Computed values

optB88-vdW gives Rb2CaPbO4 (space group P2/m) an effective mass of electrons of 0.32 m_0.

DFT-PBEsol predicts that orthorhombic InGaAl3As5 (space group Imm2) has an effective mass of electrons of 0.07 m_0.

DFT (r2SCAN) gives strontium indium tin hydride (SrInSnH) (space group P3m1) an effective mass of electrons of 0.20 m_0.

DFT (r2SCAN) predicts that NaAgCdS2 (space group P3m1) has an effective mass of electrons of 0.15 m_0.